| Formula | Symmetry | System | Functional | Result |
|---|---|---|---|---|
| Pd4Pt2AlIn | I4/mmm | - | GGA-PBEsol | electronic density of states near the Fermi level (within about 0.4 eV) 0.749 states/eV per atom; polycrystalline shear modulus in the Voigt-Reuss-Hill approximation 63.60 GPa; modulus of elasticity (Hill average) 172.6 GPa; highest Γ-point phonon frequency of the simulation cell 230.5 cm-1; formation energy referenced to the Fm-3m phases of Pd6AlIn and Pt6AlIn -2.408 meV atom⁻¹; Hill-averaged Poisson ratio 0.357 |
| Sc2Pd2Ga | Immm | - | r²SCAN | mean atomic volume 18.1 Å³/atom |
| Ca3Ag2F8 | P2/m | - | HSE | enthalpy of formation -3.09 eV per atom |
| Hf3TiS4Se4 | P-3m1 | neutral Se vacancy (next to 3 Hf), 36-atom cell, from the pure elements | SevenNet-l3i5+D3(BJ) (machine-learned potential) | E_form 3.00 eV |